Calculated properties

crystal	space group	system	theory	remark	result	experiment
orthorhombic Al₂YLaO₆	Imm2, orthorhombic	Ge_{Al}, substitution level 1/8	PBE	-	lattice constant a 5.381 Å; lattice constant b 7.504 Å; lattice constant c 5.393 Å; mean distance from the doped site to its 6 nearest neighbours 1.920 Å; change in volume per atom 0.765 %	-
AlN (aluminum nitride)	-	thin (001)-oriented layer, t ≈ 10 Å, outermost Al atoms replaced with B	revPBE	-	work function 6.97 eV	-
α-cristobalite SiO2	P41212	neutral O vacancy, 24-atom cell	LDA	-	mean outward shift of the defect site's first shell of neighbours -0.270 Å; largest shift of a host atom 1.036 Å	-
orthorhombic SnGeO₄	Cmmm, orthorhombic	neutral Va_{Sn}, calculated in a cell of 24 atoms	PBEsol	doubtful	net spin moment of the cell 3.965 μB	-
wurtzite AlAs	P63mc	-	r²SCAN+D3(BJ)-ATM	-	shear modulus (Hill average) 43.85 GPa; Young's modulus (Hill average) 110.8 GPa; elastic constant C11 142.5 GPa; elastic constant C12 53.02 GPa; elastic constant C13 36.41 GPa; elastic constant C33 164.1 GPa	AlAs (F-43m): shear modulus = 42.4 GPa, Young's modulus = 116 GPa
4H-tin disulfide	P6₃mc, hexagonal	two-dimensional structure, 1-layer slab	HSEsol	-	computed smallest direct gap 2.634 eV	bulk SnS2 (CdI2 type, P-3m1): smallest direct gap = 2.88 eV (single crystal, forbidden direct transitions, optical absorption)
ScTlSe2	R-3m	-	LAK	doubtful: it includes the strain energy of another functional's geometry	formation energy -1.37 eV/atom	-
(11-20) rhombohedral InScN₂ surface	R-3m, rhombohedral	thickness t = 9.9 Å	PET-OMat-S (machine-learned potential)	-	surface energy 1.86 J/m2	-
(11-20) wurtzite cadmium sulfide surface	P6₃mc, hexagonal	thickness t = 10.3 Å	PW91	doubtful: it includes the strain energy of another functional's geometry	surface energy 0.33 J/m2	-
rhombohedral ZnMgSe₂	R3m, rhombohedral	neutral Va_{Se} (next to 3 Mg and 1 Zn), calculated in a cell of 28 atoms	PBEsol	-	computed widest gap near the Fermi level 1.644 eV; computed gap between filled and empty levels 1.644 eV	-
monoclinic Ti₂C (dititanium carbide)	C2/m, monoclinic	P_{C}, substitution level 1/12	revPBE	-	density of states within about 0.4 eV of the Fermi level 0.665 states/eV per atom	-
(11-20) rhombohedral Al₂PAs surface	R3m, rhombohedral	thickness t = 5.9 Å	PBE+D3(BJ)	-	ionization energy 5.24 eV	-
tetragonal Na₆AsPS₈	P-4, tetragonal	-	PBE+D3	-	formation energy -1.01 eV/atom	-
zinc aluminate spinel	-	-	PBEsol	-	formation energy -2.67 eV/atom	formation enthalpy = -2071.1 kJ/mol (cubic, 298 K)
(110) zinc-blende SnGe surface	-	H-terminated 8.6 Å slab	PBEsol	-	distance between the film's outermost nuclei other than H 6.400 Å; shortest distance between two atoms other than H 2.622 Å	-
tetragonal CuMgSb	I-4m2, tetragonal	neutral Va_{Sb}, biaxially strained by -1.5% in the (001) plane, cell of 24 atoms	PBEsol	-	mean outward shift of the defect site's first shell of neighbours 0.102 Å; largest shift of a host atom 0.134 Å	-